Calculated properties

A Si atom (in Cl3Si; bonded to 3 Cl, and to 2 O of the surface) of reacted SiCl4 (split into Cl3Si (on Hf and O) and Cl (with no bond to the surface)) on hydroxylated (-111) facet of m-HfO2 bearing 2.3 terminal and 2.3 bridging OH groups plus 2.3 adsorbed H2O per nm² (adsorbed at a surface density of 0.76 × 10¹⁴ per cm²) was studied in HSE06 ΔSCF on r2SCAN+rVV10 geometries (remark: not checked against measurements; other products may be lower), where its core-level Si 2p3/2 binding-energy shift (relative to Si bonded to 4 Cl in gaseous SiCl4) equals -2.75 eV. A Si atom (in H2ISi; bonded to 2 H and I, and to O of the surface) of reacted SiH2I2 (split into H2ISi (on O) and I (on Ti)) on hydroxylated anatase TiO2(001), with 4.7 terminal OH per nm² (coverage 0.78 per nm²) was studied in r2SCAN ΔSCF on r2SCAN+rVV10 geometries (remark: not checked against measurements; the real surface's full reconstruction is left out; other products may be lower), where its core-level Si 2p3/2 binding-energy shift (relative to Si bonded to 2 H and 2 I in gaseous SiH2I2) equals -1.29 eV, its initial-state part of the Si 2p3/2 shift (relative to Si bonded to 2 H and 2 I in gaseous SiH2I2) equals -0.40 eV and its final-state (screening) part of the Si 2p3/2 shift (relative to Si bonded to 2 H and 2 I in gaseous SiH2I2) equals -0.89 eV. Within r2SCAN ΔSCF on r2SCAN+rVV10 geometries, a Si atom (bonded to 3 Rh of the surface) of intact adsorbed SiH2 on pristine Rh(111) (adsorbed at a surface density of 1.01 × 10¹⁴ per cm²) (remark: not checked against measurements; partly dissociated, with a bond stretched by over 18%; at best metastable, as a reacted form is lower) is found to have a core-level Si 2p3/2 binding-energy shift (relative to Si bonded to 2 H in gaseous SiH2, after adding the adsorbate-free surface's work function) of -4.14 eV, an initial-state part of the Si 2p3/2 shift (relative to Si bonded to 2 H in gaseous SiH2, after adding the adsorbate-free surface's work function) of 0.49 eV and a final-state (screening) part of the Si 2p3/2 shift (relative to Si bonded to 2 H in gaseous SiH2, after adding the adsorbate-free surface's work function) of -4.63 eV. A Si atom (bonded to 2 N and 2 C) of intact adsorbed SiMe2(NMe2)2 on uncovered (100) face of Si0.5Ge0.5, reconstructed into asymmetric dimers with primitive (2×2) periodicity (adsorbed at a surface density of 0.82 × 10¹⁴ per cm²) was studied in PBEsol ΔSCF on r2SCAN+rVV10 geometries (remark: not checked against measurements; one random arrangement of the alloy; at best metastable, as a reacted form is lower), where its core-level Si 2p3/2 binding-energy shift (relative to Si bonded to 2 N and 2 C in gaseous SiMe2(NMe2)2) equals 0.73 eV. A Si atom (bonded to 2 F, and to 3 Mo of the surface) of intact adsorbed SiF2 on pristine Mo(110) (adsorbed at a surface density of 0.89 × 10¹⁴ per cm²) was studied in PBEsol ΔSCF on r2SCAN+rVV10 geometries (remark: not checked against measurements), where its core-level Si 2p3/2 binding-energy shift (relative to Si bonded to 2 F in gaseous SiF2, after adding the adsorbate-free surface's work function) equals -4.93 eV. Within HSE06 ΔSCF on r2SCAN+rVV10 geometries, a Si atom (bonded to 2 N and 2 C) of intact adsorbed SiMe2(NMe2)2 on bare MgO(100) surface (adsorbed at a surface density of 0.71 × 10¹⁴ per cm²) (remark: not checked against measurements) is found to have a core-level Si 2p3/2 binding-energy shift (relative to Si bonded to 2 N and 2 C in gaseous SiMe2(NMe2)2) of 0.30 eV. Within PBEsol ΔSCF on r2SCAN+rVV10 geometries, a Si atom (in Cl5Si2; bonded to 2 Cl and Si, and to O of the surface) of the adsorbed product of the step O-H* + Si2Cl6 → O-Si(SiCl3)Cl2* + HCl (SiCl3 = trichlorosilyl) on hydroxylated ZnO(10-10) surface of wurtzite with 3.0 terminal OH, 3.0 bridging OH and 3.0 H2O molecules per nm² (adsorbed at a surface density of 0.75 × 10¹⁴ per cm²) (remark: not checked against measurements; the product may have lower forms) is found to have a core-level Si 2p3/2 binding-energy shift (relative to Si bonded to 3 Cl and Si in gaseous Si2Cl6) of -2.22 eV. Within r2SCAN ΔSCF on r2SCAN+rVV10 geometries, a Si atom (in a molecule with no bond to the surface; bonded to 2 H and 2 N) of intact adsorbed SiH2(NHtBu)2 on hydroxylated α-Al2O3(0001) termination with 15.3 μ-OH/nm² (adsorbed at a surface density of 0.73 × 10¹⁴ per cm²) (remark: not checked against measurements) is found to have a core-level Si 2p3/2 binding-energy shift (relative to Si bonded to 2 H and 2 N in gaseous SiH2(NHtBu)2) of -0.74 eV, an initial-state part of the Si 2p3/2 shift (relative to Si bonded to 2 H and 2 N in gaseous SiH2(NHtBu)2) of 0.05 eV and a final-state (screening) part of the Si 2p3/2 shift (relative to Si bonded to 2 H and 2 N in gaseous SiH2(NHtBu)2) of -0.79 eV. Within HSE06 ΔSCF on r2SCAN+rVV10 geometries, a Si atom (bonded to 2 H and 2 N, and to O of the surface) of intact adsorbed SiH2(NHtBu)2 on hydroxylated m-ZrO2(-111) at a bridging OH coverage of 4.5 nm⁻² (adsorbed at a surface density of 0.75 × 10¹⁴ per cm²) (remark: not checked against measurements; a bond of the surface opens) is found to have a core-level Si 2p3/2 binding-energy shift (relative to Si bonded to 2 H and 2 N in gaseous SiH2(NHtBu)2) of -0.34 eV. Within PBEsol ΔSCF on r2SCAN+rVV10 geometries, a Si atom (in C6H16NSi; bonded to 2 H and N, and to F of the surface) of reacted SiH3(NiPr2) (split into C6H16FNSi (with F from the slab, with no bond to the surface) and H (on Si)) on fluorine-passivated Si(100)-2×1 surface with a single F on every dimer atom (adsorbed at a surface density of 0.85 × 10¹⁴ per cm²) (remark: not checked against measurements; other products may be lower) is found to have a core-level Si 2p3/2 binding-energy shift (relative to Si bonded to 3 H and N in gaseous SiH3(NiPr2)) of 0.57 eV. Within HSE06 ΔSCF on r2SCAN+rVV10 geometries, a Si atom (bonded to H and 3 Cl, and to N of the surface) of intact adsorbed SiHCl3 on adsorbate-free β-Si3N4(0001) (adsorbed at a surface density of 0.67 × 10¹⁴ per cm²) (remark: not checked against measurements; the surface is metastable, as it has a lower form; at best metastable, as a reacted form is lower; less sure, as electrons probably drifted into a level that the hole pulls down) is found to have a core-level Si 2p3/2 binding-energy shift (relative to Si bonded to H and 3 Cl in gaseous SiHCl3) of 0.01 eV. A Si atom (bonded to 3 H and N; one of 3 alike) of gaseous trisilylamine (SiH3(NSi2H6)) (molecule in vacuo) was studied in all-electron r2SCAN ΔSCF on r2SCAN+rVV10 geometries, where its core-level Si 2p3/2 binding-energy shift (relative to Si bonded to 4 H in gaseous SiH4) equals -0.02 eV. Within RPBE ΔSCF on r2SCAN+rVV10 geometries, a Si atom (in C8H20N2Si; bonded to 2 N, and to 2 Ir of the surface) of reacted SiH2(NHtBu)2 (split into C8H20N2Si (on Ir) and 2 × H (on Ir)) on bare Ir(111) (coverage 0.63 per nm²) (remark: not checked against measurements; other products may be lower) is found to have a core-level Si 2p3/2 binding-energy shift (relative to Si bonded to 2 H and 2 N in gaseous SiH2(NHtBu)2, after adding the adsorbate-free surface's work function) of -0.88 eV. A Si atom (in SiH3; bonded to 3 H, and to N of the surface) of the adsorbed product of the step N-H* + SiH3(NiPr2) → N-SiH3* + HNiPr2 on AlN(10-10) with coadsorbed NH2 and H, one on each first-layer Al and N atom, respectively (adsorbed at a surface density of 1.08 × 10¹⁴ per cm²) was studied in r2SCAN ΔSCF on r2SCAN+rVV10 geometries (remark: not checked against measurements; the product may have lower forms), where its core-level Si 2p3/2 binding-energy shift (relative to Si bonded to 3 H and N in gaseous SiH3(NiPr2)) equals -1.31 eV, its initial-state part of the Si 2p3/2 shift (relative to Si bonded to 3 H and N in gaseous SiH3(NiPr2)) equals -0.33 eV and its final-state (screening) part of the Si 2p3/2 shift (relative to Si bonded to 3 H and N in gaseous SiH3(NiPr2)) equals -0.98 eV. Within PBEsol ΔSCF on r2SCAN+rVV10 geometries, a Si atom (in Cl3Si; bonded to 3 Cl, and to Ge of the surface) of the adsorbed product of the step Ge-H* + SiCl4 → Ge-SiCl3* + HCl on hydrogen-passivated Ge(100)-2×1 surface with a single H on every dimer atom (adsorbed at a surface density of 0.78 × 10¹⁴ per cm²) (remark: not checked against measurements; the product may have lower forms) is found to have a core-level Si 2p3/2 binding-energy shift (relative to Si bonded to 4 Cl in gaseous SiCl4) of -3.19 eV. Within r2SCAN ΔSCF on r2SCAN+rVV10 geometries, a Si atom (in C10H28GeO2SbSi2; bonded to 3 C and Sb; one of 2 alike) of the adsorbed product of the step O-Ge(OEt)3* + Sb(SiMe3)3 → O-Ge(OEt)2(Sb(SiMe3)2)* + SiMe3(OEt) (earlier: Ge(OEt)4 binds at O-H and loses OEt as EtOH) on α-cristobalite SiO2(101) with 4.9 Q³ silanols/nm² (adsorbed at a surface density of 0.61 × 10¹⁴ per cm²) (remark: not checked against measurements; the product may have lower forms; less sure, as electrons probably drifted into a level that the hole pulls down) is found to have a core-level Si 2p3/2 binding-energy shift (relative to Si bonded to 3 C and Sb in gaseous Sb(SiMe3)3) of 0.50 eV and a final-state (screening) part of the Si 2p3/2 shift (relative to Si bonded to 3 C and Sb in gaseous Sb(SiMe3)3) of -0.52 eV. Within r2SCAN ΔSCF on r2SCAN+rVV10 geometries, a Si atom (in Cl5Si2; bonded to 3 Cl and Si) of the adsorbed product of the step O-H* + Si2Cl6 → O-Si(SiCl3)Cl2* + HCl (SiCl3 = trichlorosilyl) on hydroxylated rutile SnO2(110) with 4.7 terminal and 4.7 bridging OH per nm² (adsorbed at a surface density of 0.78 × 10¹⁴ per cm²) (remark: not checked against measurements; the product may have lower forms) is found to have a core-level Si 2p3/2 binding-energy shift (relative to Si bonded to 3 Cl and Si in gaseous Si2Cl6) of -1.23 eV, an initial-state part of the Si 2p3/2 shift (relative to Si bonded to 3 Cl and Si in gaseous Si2Cl6) of -0.43 eV and a final-state (screening) part of the Si 2p3/2 shift (relative to Si bonded to 3 Cl and Si in gaseous Si2Cl6) of -0.80 eV.